formula & case & functional & remark & oxygen-17 quadrupolar coupling C_Q [MHz] \\
\hline
amorphous InGaZnO4 (cooled at 270 K/ps) & O atom (bonded to 2 In and 1 Ga; 2.97 Å from the defect) at interstitial H (charge -1; as a hydroxyl; nearest metals Ga at 2.3 Å, Ga at 2.6 Å, In at 2.9 Å, Ga at 2.9 Å and Zn at 3.0 Å) & HSE06 on r2SCAN geometries & such values missed their lab check; a learned potential made the glass; metals trap two of the electrons, and in HSE06 such forms are almost never as stable as charge +1; includes a lasting rearrangement of the glass & 5.66 \\